We ran r2SCAN+rVV10 on the reaction HF(g) → HF(surface, split or whole) on Si(110), with one H on each top Si atom, after adsorbing 1.6 HF per nm² (1.25 nm² cell) (remark: this method missed its lab check on metals; a rebuilt layer, which a real surface needn't reach) and found that its average ΔE of reaction over the coverage range from 0.8 per nm² to the present coverage is -1.46 eV.
We ran RPBE//r2SCAN+rVV10 on the reaction H2O(g) → O(surface) + H2(g) on O/InP(110) with 16.3 O atoms nm⁻² adsorbed on the originally clean surface (1.47 nm² slab cell) (remark: r2SCAN+rVV10 missed its lab check on metals; a rebuilt layer, which a real surface needn't reach) and found that its average ΔE of reaction over the coverage range from zero to the present coverage is -0.19 eV.